First-principles data

When Ge_Mg^× in MgGeO3 [R32] (supercell of 40 atoms) is calculated with PBE, the average outward movement of the atoms coordinating the defect site is 0.119 Å and the maximum host-atom displacement is 0.184 Å.
We ran HSEsol on the (100) face of GeSiN2O [P21] (4.8 Å thick film) and found that its calculated direct gap E_g,dir is 4.281 eV.
When Mn3Zn2Al [P4/mmm] is calculated with MACE-MPA-0 (machine-learned potential), the B_0 is 120 GPa.
We ran MACE-MPA-0+D3(BJ) (machine-learned potential) on a two-dimensional structure of Si2CO2 [I-4m2] (1L nanosheet) and found that its cleavage energy E_cl is 0.4 J m⁻².
When Fe2CoNi [P4/mmm] is calculated with PBEsol, the ΔE_f is 0.0 eV atom⁻¹.
We ran PBEsol on the (001) face of WMo2Si6 [Immm] (9.6 Å thick film) and found that its average nearest-neighbor distance ⟨d_NN⟩ is 2.552 Å, its geometric slab thickness excluding atomic radii is 7.881 Å and its shortest nearest-neighbor distance is 2.506 Å.
When Br_Se in In4SeS3 [Pm] (1 of 4 replaced) is calculated with r2SCAN+D3(BJ)-ATM, the calculated energy separation between the highest filled and lowest empty states is 0.000 eV.
When WAu3 [Fm-3m] is calculated with WC (remark: doubtful), the density of electronic states g(E) within roughly 0.4 eV on either side of the Fermi level is 0.872 states/eV per atom.
When V_Li^× (14-fold site) in Li2Ga [Cmcm] (supercell of 36 atoms, under gallium-rich conditions) is calculated with PET-OMat-S (machine-learned potential), the energy of formation is 0.2 eV.
When the (11-20) surface of TiSiC2 [P63mc] (8.1 Å film) is calculated with PBEsol, the average nearest-neighbor distance ⟨d_NN⟩ is 1.879 Å, the geometric slab thickness excluding atomic radii is 6.687 Å and the shortest nearest-neighbor distance is 1.796 Å.
We ran PBE on Ga_Hg in HgZnS2 [P3m1] (1 of 9 replaced) and found that its calculated width of the largest electronic gap close to E_F is 0.532 eV and its calculated energy separation between the highest filled and lowest empty states is 0.000 eV.
When InGaTe2 [I222] is calculated with PBE, the ΔE_f is -0.3 eV atom⁻¹.